{"compound": "CHCHCHCHCCHC* → CCHCHCHCCHC* + H* on Ru(101̄1)", "method": "r2SCAN+rVV10//rev-vdW-DF2", "remark": "the same calculation in rev-vdW-DF2 missed its lab check", "reaction barrier measured from the adsorbed reactant [eV]": 0.20}